Computed values

When a pair of substitutional tungsten (replacing molybdenum) and interstitial nitrogen atoms in Mo [Im-3m, no. 229] (supercell size: 108 sites) is calculated with RPBE on rescaled r²SCAN geometries (remark: not checked against measurements), the binding energy (most stable structure identified, positive for attraction and negative for repulsion) is 0.013 eV.